DFT results

[r2SCAN] CaCu₂Zn₂B in P4/mmm, #123: volume = 15.0 Å³ per atom
[PBEsol] FeRuIr6 in Cmmm (remark: not the ground state): volume = 13.6 Å³ per atom
[MACE-MPA-0 (machine-learned potential)] La₃YO in Pm3̄m, #221, 1.5 GPa: volume = 27.2 Å³ per atom
[PET-OMat-S (machine-learned potential)] Lu₂MoO₆ in I4̄2m, #121: elastic constant C44 = 48.98 GPa, Poisson's ratio (Hill average) = 0.326, longitudinal speed of sound in a polycrystal = 5.248 km/s, transverse speed of sound in a polycrystal = 2.667 km/s, elastic Debye temperature = 373.3 K
[vdW-DF2] Cu2SnBr6 in R-3, at 2 GPa (remark: without LO-TO splitting): top optical phonon = 191 cm⁻¹
[HISS] MnCo4Ga3 in R-3m, -1.2% biaxial strain in the (0001) plane (remark: doubtful): energy relative to the unstrained cell = 2.365 meV/atom, mean in-plane stress, positive in tension = -2.416 GPa
[HSE06] BaPt3 in R-3m: density of states within about 0.2 eV of the Fermi level = 0.391 states/eV per atom
[Stillinger-Weber (force field)] ordered Cd₀.₈Zn₀.₂Te in R3m, #160: volume = 32.7 Å³ per atom
[r2SCAN] KRbMg3GeP4 in P2, +2.4% uniaxial strain along [001]: lowest optical phonon at the zone centre (negative if imaginary) = 48.97 cm⁻¹
[HSEsol] InGaAlSbP₄ in Pm, #6 (remark: doubtful: the cell and its end members may not have kept one structure): energy of mixing from InGaAl2P4 and InGaSb2P4 in the Amm2 structure = 73.46 meV/atom
[PET-OMAD-S (machine-learned potential)] In₃Al₂N₂P₃ in R3m, #160, ε_[11̄00] = -1.2%, uniaxial: lowest optical phonon at the zone centre (negative if imaginary) = 28.32 cm⁻¹
[HSE06] Cd₂Zn₂SSe₃ in Amm2, #38: volume = 25.1 Å³ per atom
[PBEsol] Rb₂AuF in Cmcm, #63 (remark: without LO-TO splitting): top optical phonon = 234 cm⁻¹
[r2SCAN] Mg2MnRuAl2 in Cmmm: volume = 18.9 Å³ per atom
[HSE06] W₄C₃ in I4/mmm, #139 (remark: doubtful: it includes the strain energy of another functional's geometry): energy of formation = 0.14 eV per atom
[LDA] YInO3 in P63cm (remark: doubtful: it includes the strain energy of another functional's geometry): energy of formation = -2.98 eV per atom
[HISS+SOC] AgGaGe₅ in P4/mmm, #123: computed band gap = 0.00 eV
[r2SCAN] SrIrGe3 in I4mm, on the lattice of SrNiGe3: resistivity at 300 K = 23.3 μΩ cm
[PET-OMat-S+D3(BJ) (machine-learned potential)] YSi₂NbO₈ in I4̄, #82: shear modulus (Hill average) = 97.57 GPa, Young's modulus (Hill average) = 254.3 GPa, elastic constant C11 = 397.4 GPa, elastic constant C12 = 177.4 GPa, elastic constant C13 = 136.9 GPa, elastic constant C33 = 282.1 GPa
[r2SCAN+rVV10] ReSSe in P3̄m1, #164 (remark: without LO-TO splitting): top optical phonon = 374 cm⁻¹
[MACE-MPA-0 (machine-learned potential)] Rb₂LaScS₄ in P2/m, #10: volume = 28.0 Å³ per atom
[LDA+U] YMgZnAl in F4̄3m, #216, 1.5 GPa: lowest optical phonon at the zone centre (negative if imaginary) = 143.0 cm⁻¹
[r2SCAN+D3(BJ)] ScAgTe₂ in R3m, #160: volume = 28.7 Å³ per atom
[MS2] Pb₃Sn₂HgTe₆ in C2/m, #12: density of states within about 0.4 eV of the Fermi level = 0.277 states/eV per atom